Computed values

With r2SCAN+rVV10, we obtain for a surface Hf atom (bonded to 7 O and F; 5.5 Å below the adsorbate-free surface's top heavy atom) beside intact adsorbed HfI4 on fluorinated m-HfO$_2$($\bar{1}$11) at a coverage of 18.3 F atoms nm⁻² (adsorption density 0.76 nm⁻²) (remark: the surface is metastable, as it has a lower form; at best metastable, as a reacted form is lower; a bond of the surface opens) a length of the shortest hafnium–oxygen bond of 2.05 Å, a longest Hf–O bond length of 2.23 Å and a d_Hf-F of 2.55 Å.